First-principles data

uncovered Ru(0001) vs. NH₂/NH-terminated amorphous Si₃N₄ (4.3 and 4.3 per nm² respectively), initial uptake of bis(hexafluoroacetylacetonato)copper with no inhibitor, gas-phase precursor at a pressure of 10 Pa by transition-state theory on r2SCAN+rVV10 (no better than guessing on published processes) (remark: this method missed its lab check on sticking probabilities; first steps on ideal surfaces, not a film's selectivity; one patch of a glass that a learned potential made; the slab has a lower form; this approach missed its lab check on selectivity; uptake on Ru(0001) may be too high; uptake on Si3N4 may be too low) => base-10 logarithm of the uptake rate on Ru(0001) relative to Si₃N₄ at 150 °C 0.0, base-10 logarithm of the uptake rate on Ru(0001) relative to Si₃N₄ at 350 °C 4.9